First-principles data

tin diselenide (R-3m) was studied in r2SCAN+rVV10, where its calculated electronic band gap equals 0.55 eV. Experimentally, SnSe2 (P-3m1) has a band gap of 1.0 eV (n-type). Within HSE06 hybrid DFT, CaTiTa3V2Co2Ru4Sb7 (R3m) is found to have a calculated electronic band gap of 0.00 eV.